Computed values

* CaO8Ti2W (1 0 0) surface [C2/m, No. 12], 10.5 Å slab: PET-OMAD-S (machine-learned potential) γ_surf 0.5 J/m2
* GaMgSc (10-10) surface [P-62m, No. 189], 18.1 Å slab: DFT-r2SCAN γ_surf 1.5 J/m2
* InN3ScY (1 0 0) surface [P4/nmm, No. 129], 9.9 Å slab: DFT-PBEsol γ_surf 2.0 J/m2
* CV3 (1 0 0) surface [Pmmn, No. 59], 4.1 Å slab: r²SCAN+D3(BJ) γ_surf 3.0 J/m2